Simulation summary

Ge (Fd-3m), relaxed [111] tensile loading at a fixed hydrostatic pressure of −2 GPa, stress and strain measured from equilibrium at that pressure by PBEsol (remark: not checked against measurements) => ideal tensile strength (first peak of the true stress) 11.6 GPa, engineering tensile strain at the peak stress 17.5 %
amorphous In-Ga-Zn-O (In:Ga:Zn = 2:1:2), In atom (bonded to 5 O; 3.25 Å from the defect) at interstitial H (charge -1; as a hydroxyl; nearest metals Zn at 2.3 Å, Zn at 2.4 Å, In at 2.5 Å, In at 2.7 Å and In at 3.3 Å) by HSE06 on r2SCAN geometries (remark: such values missed their lab check, which had only other elements; a learned potential made the glass; metals trap two of the electrons, and in HSE06 such forms are almost never as stable as charge +1; includes a lasting rearrangement of the glass) => quadrupole coupling C_Q of ¹¹⁵In -188 MHz
bare monoclinic HfO2(001), etch step SF6(g) → 2 F (each on 2 Hf) + SF4 (on 1 O) (SF6 breaking its S-F bond), 1.06 nm² cell by transition-state theory on rev-vdW-DF2//r2SCAN+rVV10 (remark: not checked against measurements; the surface is metastable, as it has a lower form) => log10 of the rate of crossing the barrier in s⁻¹ (from the gas at 1 Torr, per free site, 25 °C) -6.9, log10 of the rate of crossing the barrier in s⁻¹ (from the gas at 1 Torr, per free site, 250 °C) -2.4, log10 of the rate of crossing the barrier in s⁻¹ (from the gas at 1 Torr, per free site, 600 °C) 0.2, log10 of the rate constant of crossing the barrier in s⁻¹ (from the adsorbed state, 25 °C) 0.5, log10 of the rate constant of crossing the barrier in s⁻¹ (from the adsorbed state, 250 °C) 6.2
a-Si3N4 with 4.3 NH2/nm² and 4.3 NH/nm², reaction EtOH → OEt* + H* (by O-H scission, opening one of the surface's Si-N bonds; EtOH = ethanol), supercell area of 1.16 nm² by ωB97M-V//r2SCAN+rVV10 (remark: r2SCAN+rVV10 missed its lab check on barriers; its edge-sharing tetrahedra may be unusually reactive; one patch of a glass that a learned potential made; the slab has a lower form) => activation barrier (from the adsorbed state) 1.35 eV, transition-state energy (relative to the separated reactants) 0.51 eV
low-density a-InGaZnO4 (ρ = 5.24 g/cm³), O atom (bonded to 1 Ga and 3 Zn; 3.89 Å from the defect) at interstitial H (charge +1; as a hydroxyl; nearest metals Ga at 2.3 Å, Zn at 2.6 Å, Zn at 2.8 Å, Ga at 3.3 Å and In at 3.5 Å) by r2SCAN (remark: such values missed their lab check; a learned potential made the glass) => quadrupole coupling C_Q of ¹⁷O -2.19 MHz, field-gradient asymmetry η 0.87
clean Ru(0001) surface, reaction HfCp(NMe2)3 → C11H22HfN3* + H* (by C-H scission; HfCp(NMe2)3 = (cyclopentadienyl)tris(dimethylamido)hafnium) at a full inhibitor layer of iodoethane (bound by EtI → C2H4* + I* + ½ H2; 2.5 per nm²), less one molecule per cell,, supercell area of 1.57 nm² by optB88-vdW//r2SCAN+rVV10 (remark: not checked against measurements) => transition-state energy (relative to the separated reactants) -0.90 eV, activation barrier (from the adsorbed state) 0.89 eV, shift of the transition-state energy by the inhibitor (inhibited less uninhibited surface, each at its best site) 1.28 eV, reaction energy (from the separated reactants to the adsorbed products) -1.49 eV
SiC (polytype 3C, space group F-43m, dopant As, C-site dopant occupancy 3.7%, concentration 1.8×10²¹ cm⁻³), periodic arrangement of neutral dopant atoms, cell size and shape as in the undoped r2SCAN bulk by r2SCAN (remark: not checked against measurements) => change from spin-orbit coupling in the Fermi level's depth in the band (undoped host with as many electrons in rigid bands) 0.000 eV
rearranged form of amorphous SiO2 with F, recoil ejection of F from the surface, fluorine at the very top of the slab, attached through 1 F–Si bond, recoiling perpendicularly outward, 0 K, 1.45 nm² cell by r2SCAN (remark: a learned potential made the glass) => length of its F-Si bond to the surface (before the kick) 1.57 Å, Bader charge of the kicked F (before the kick) -0.83 e, mean Bader charge of the Si bonded to it (before the kick) 3.25 e